Calculated properties

OsSi in Pm3̄m, substrate-free layer, 1.87 nm thick, parallel to the (110) plane, number of atomic layers N = 9; r²SCAN (remark: not checked against measurements); excess energy over the bulk crystal (0 K): 0.158 eV/atom; excess energy per nominal surface area (0 K): 1.87 J/m²
PdSi in Pnma, isolated [001] wire in vacuum, 0.86 nm in diameter,, wire stoichiometry Pd₁₂Si₁₂, 24 atoms in the 1D unit cell; PBEsol on rescaled r2SCAN geometries (remark: not checked against measurements; partly reconstructed from the ideal cut); excess energy over the bulk crystal (0 K): 0.706 eV/atom; excess energy per nominal surface area (0 K): 1.66 J/m²
W₂N in I4₁/amd, isolated [110] wire in vacuum, 0.55 nm in diameter,, wire stoichiometry W₈N₄, 12 atoms in the 1D unit cell; PBEsol on rescaled r2SCAN geometries (remark: not checked against measurements; partly reconstructed from the ideal cut); excess energy over the bulk crystal (0 K): 1.611 eV/atom; excess energy per nominal surface area (0 K): 2.97 J/m²
Ti in P6₃/mmc, isolated [101̄0] wire in vacuum, 1.02 nm in diameter,, 24 atoms per period; PBEsol on rescaled r2SCAN geometries (remark: not checked against measurements); excess energy over the bulk crystal (0 K): 0.936 eV/atom; excess energy per nominal surface area (0 K): 2.26 J/m²